First-principles data

formula; space group; theory; calculated band-gap energy [eV]
Ba18Y11BiMo6O54; #12; HSE06 hybrid DFT; 0.89